Simulation summary

With HSE06 at r2SCAN's lattice, we obtain for a complex of B incorporated on the Si sublattice and Ti incorporated on the Hf sublattice (B$_{\mathrm{Si}}$–Ti$_{\mathrm{Hf}}$) in HfSiO$_{4}$ (I4$_{1}$/amd) (charge -1, C2v symmetry, local vibrational mode: the highest of 4, in a phonon gap) (remark: its lab check passed, but had no case like this) a harmonic frequency of 862 cm-1.
With B3LYP-D4/C-PCM with no outer waters, we obtain for [WCl(OH)$_{3}$(H$_{2}$O)$_{2}$] in aqueous solution (distorted octahedral, triplet) a distance from the most positive H to its bonded O atom of 0.974 Å, a zero-point vibrational energy of 234.8 kJ mol⁻¹ and a number of atoms directly bonded to the tungsten atom of 6.
With HSE06 (partly with r2SCAN force constants) + T-matrix and Boltzmann transport, we obtain for Na on Si's site in zinc-blende GeSi (F-43m) (ordered model, neutral, 1 unpaired electron) (remark: the same calculation in r2SCAN missed its lab check; leaves out scattering by the defect's spin or reorientation; may not be converged in the phonon mesh; the change in the bonds probably reaches beyond the atoms calculated; rough, as its spin state depends on the k-points; the real, disordered material conducts heat much less well; rough, as an atom is too loosely held to be harmonic) a threshold defect concentration (10% decrease in lattice thermal conductivity κ$_{lat}$, 300 K) of 1.7e+18 cm⁻³ and a threshold defect concentration (50% decrease in lattice thermal conductivity κ$_{lat}$, 300 K) of 2.2e+19 cm⁻³.
Calculations on one Br atom interacting with a free-standing 1H-MoS$_{2}$ monolayer containing one V_S on its top face with r2SCAN+rVV10 (remark: bonds of the sheet break open; the atom probably desorbs more easily than it passes) yield a zero-point correction to the barrier to pass through the sheet from where it lands (from above) of 0.00 eV.
Calculations on Si$_{2}$H$_{6}$* + F* → SiH$_{3}$SiH$_{2}$* + HF* on Si-terminated TaSi$_{2}$(10-12) with a F precoverage of 15.7 per nm² (1.53 nm² cell) with harmonic transition-state theory on optB88-vdW//rev-vdW-DF2 (remark: the same calculation in rev-vdW-DF2 missed its lab check on clean surfaces' barriers; the surface itself rearranges; the layer rearranges into a lower form than its reference; an adsorbed state may be short-lived; the layer has a lower arrangement that the search missed; the search may have missed a lower arrangement of the layer; may include a further rebuilding of the surface) yield a log10 of the backward rate constant in site⁻¹ s⁻¹ at 300 °C and unit coverages of -1.5.
Calculations on an O atom (of a hydroxyl; neighbours In at 2.04 Å (which has 6 O), In at 2.10 Å (6 O); H at 1.025 Å; 1.02 Å from the defect) at interstitial H (charge -1; as a hydroxyl; nearest metals Zn at 2.5 Å, In at 2.5 Å, In at 2.7 Å, In at 2.8 Å and In at 3.0 Å) in In-Ga-Zn oxide (amorphous, 4:1:1 metal atomic ratio) with DFT (r2SCAN) (remark: not checked against measurements; a learned potential made the glass; metals trap two of the electrons, and in HSE06 such forms are almost never as stable as charge +1; includes a lasting rearrangement of the glass; without the cell's charged background, about 0.2 eV higher per unit of positive charge; with the core hole its sign may differ) yield an initial-state O 1s core-level binding energy shift relative to the O average in the defect-free film of -0.05 eV and an initial-state O 1s core-level binding energy shift relative to the same atom in the defect-free structure of 0.26 eV.
With DFT (r2SCAN), we obtain for interstitial N atom in the vicinity of the SiO$_{2}$/Si$_{3}$N$_{4}$ interface (1.3 Å into the amorphous Si3N4 from interface 1, bonded to 1 N + 1 Si at charge +1, bonded to 1 N + 2 Si at charge -1) (remark: one site in one model; the same calculation in HSE06 missed its lab check) a Fermi level above the amorphous Si$_{3}$N$_{4}$ VBM at which charge states 0 and -1 have equal formation energy of 2.03 eV.
Calculations on Mo incorporated on the Si sublattice (Mo$_{\mathrm{Si}}$) in zinc blende SiC (3C polytype, charge +1, spin 1/2, about D2d symmetry, nucleus: Si with 4 C at 1.88 to 1.89 Å, 6.18 Å from the atom with the most spin, mean of 8 alike) with hybrid DFT (HSE06) (remark: the isotropic part lacks core polarization) yield a ²⁹Si isotropic hyperfine coupling constant of -1.60 MHz and a b(²⁹Si) (A∥ = a + 2b) of -0.13 MHz.
With r2SCAN+rVV10//rev-vdW-DF2, we obtain for CH$_{3}$OH* dissociation to CH$_{3}$O* + H* on CO/Ru(10-15) with 8.9 CO species/nm² (1.35 nm² cell) (remark: the same calculation in rev-vdW-DF2 missed its lab check on clean surfaces' barriers; the layer rearranges into a higher form than its reference, and a lower one may exist; the search may have missed a lower arrangement of the layer; any barrier to entering the layer is left out) an E$_{a}$,app (from the gas-phase reactant) of -0.49 eV.
With HSE06 on r2SCAN geometries, we obtain for the 84 O atoms in amorphous indium zinc oxide with an atomic In:Zn ratio of 1:2 (defect-free, quenched sample 3) (remark: such values missed their lab check; a learned potential made the glass) a site-averaged absolute value of C_Q for ¹⁷O (all O sites) of 2.31 MHz, a mean absolute value of C_Q (e²qQ/h) for ¹⁷O at the 3 sites bound to 3 metal centres of 4.19 MHz, a mean absolute value of C_Q (e²qQ/h) for ¹⁷O at the 76 sites bound to 4 metal centres of 2.23 MHz and a mean absolute value of C_Q (e²qQ/h) for ¹⁷O at the 5 sites bound to 5 metal centres of 2.36 MHz.
Calculations on Lu$_{2}$Ni$_{2}$In (Cmmm) (with the a axis shorter than b) with r2SCAN with spin–orbit coupling + Boltzmann transport (remark: the same calculation in r2SCAN missed its lab check) yield a ρ$_{ph}$ along the a axis at 295 K of 10.8 μΩ-cm, a b-axis phonon-limited resistivity at 295 K of 35.4 μΩ-cm, a c-axis phonon-limited resistivity at 295 K of 12.9 μΩ-cm and a direction-averaged phonon-limited resistivity at 295 K of 15.1 μΩ-cm.
Calculations on MgZnO$_{2}$ (Pmc2₁) containing 6.6×10²⁰ cm⁻³ Sn dopants on Mg sites (Sn occupancy of 3.12% of the Mg sites) (ordered alloy, periodic array of neutral dopants, at the undoped r2SCAN lattice) with DFT (r2SCAN) (remark: not checked against measurements) yield an average linear lattice strain if the cell were allowed to relax of 0.236 %, an ε$_{a}$, dopant-induced strain along a with the cell relaxed of 0.117 %, an ε$_{b}$, dopant-induced strain along b with the cell relaxed of 0.124 %, a c-axis lattice strain upon cell relaxation of 0.467 %, a Δa/a per unit doping concentration of 3.57 Å³ and a theoretical change in E$_{g}$ due only to the lattice strain from the dopants of -0.027 eV.
Calculations on a Ga atom (in CH2Ga; bonded to C, and to 3 O of the surface) of the adsorbed product of the step O-GaMe2* → O-Ga(CH2)* + CH4 (earlier: GaMe3 binds at O-H and loses Me as CH4) on (010) β-Ga$_{2}$O$_{3}$ hydroxylated to 5.8 bridging and 5.8 terminal OH/nm² (coverage 0.73 per nm²) with HSE06 ΔSCF on r2SCAN+rVV10 geometries (remark: its lab check passed, but had no case like this; the product may have lower forms) yield a Ga 2p3/2 CLS relative to the substrate component of 0.33 eV.
Calculations on the aqueous cleavage of the Ge-Se bond of GeH2(OH)-SeGeH3 (a cluster model of GeSe) by H3PO4 (3 further explicit waters, etchant at 1 mol/L, direct path with no adduct) with LC-ωPBE-D3(BJ)/SMD//B3LYP-D4 (remark: this method missed its lab check; no saddle was found, so a constrained structure stands in for it) yield a Gibbs energy of activation Δ‡G at 25 °C referenced to the separated reactants (Ge–O bond making, Ge–Se bond breaking) of 80.9 kJ mol⁻¹.
Calculations on the etch step (*Ge)2(*GeH)Ge(OH) + H2O(g) + H2O(g) → (*Ge)(*GeH)Ge(OH)2 + *GeH + H2O(g) (H2O breaking the Ge-Ge back bond, with a second H2O as the proton's relay) on Ge(100)-2×1 with the dangling bond of every dimer atom saturated by one H (1.28 nm² cell) with rev-vdW-DF2//r2SCAN+rVV10 (remark: not checked against measurements) yield a combined adsorption energy E$_{ads}$ of both molecules in the pre-reaction complex (negative if favourable) of -0.92 eV, a reaction energy from separated reactants to separated products of 0.47 eV, a final-state energy relative to the separated reactants (products still adsorbed) of 0.01 eV and a desorption energy of the gas-phase product of 0.46 eV.
With DD-PBE0, we obtain for an O vacancy in amorphous In-Ga-Sn oxide (In:Ga:Sn = 4:1:1) (mean over sites) (remark: a learned potential made the glass; leaves out levels buried in the valence band, so may be too shallow; some of its traps are shallow in r2SCAN, and may ionise in a larger cell) an E$_{KS}$ − E$_{CBM}$ for the filled defect level, q = 0 of -1.58 eV.